First-principles data

r²SCAN+D3(BJ)-ATM predicts that the (010) face of GaCuAu4 in No. 65 (t_film = 16.3 Å) has a density of states within about 0.2 eV of the Fermi energy of 0.266 states/eV per atom.